When the reaction RuCp2* → Ru(cyclo[CCHCHCHCH])(Cp)* + H* on Ru(0001) precovered with 1.9 (Cp) per nm² (1.59 nm² cell) is calculated with r²SCAN+rVV10//rev-vdW-DF2 (remark: the same calculation in rev-vdW-DF2 missed its lab check on clean surfaces' barriers; any barrier to entering the layer is left out; the top lies below the separated reactants or products), the energy of the transition state relative to the gas-phase reactant is -0.81 eV. We ran optB88-vdW//rev-vdW-DF2 on the loss of one F atom from adsorbed AlHF₂ to the Mo(110) surface, leaving AlHF* and F* (remark: the same calculation in rev-vdW-DF2 missed its lab check) and found that its energy of the transition state relative to the gas-phase reactant is -1.79 eV.